Ca<sub>3</sub>Sn<sub>2</sub>N<sub>2</sub> (calcium tin nitride) in I4/mmm was studied in HSE06, where its net magnetic moment μ equals 0.00 μ_B/atom.

Within r2SCAN, CaPd4Te2 in P42/mnm is found to have a net magnetic moment μ of 0.00 μ_B/atom.

Sc3N2S in P63/mmc was studied in r²SCAN+rVV10, where its net magnetic moment μ equals 0.00 μ_B/atom.

Within r2SCAN, intermetallic Sc<sub>11</sub>Os<sub>4</sub> in Fm-3m is found to have a net magnetic moment μ of 0.00 μ_B/atom.

Ba2Cd3Bi4 in Cmce was studied in r²SCAN+rVV10, where its net magnetic moment μ equals 0.00 μ_B/atom.

CaCu<sub>6</sub>Ge<sub>2</sub> (calcium copper germanide) in R-3m was studied in r2SCAN, where its net magnetic moment μ equals 0.00 μ_B/atom.

Within r2SCAN, Nd<sub>6</sub>IrO<sub>12</sub> (neodymium iridium oxide) in R-3 (remark: 4f moments left out; the magnetic order is undecided) is found to have a net magnetic moment μ of 0.16 μ_B/atom.

Au<sub>5</sub>Si<sub>2</sub> (gold silicide) in Cmcm was studied in r2SCAN, where its net magnetic moment μ equals 0.00 μ_B/atom.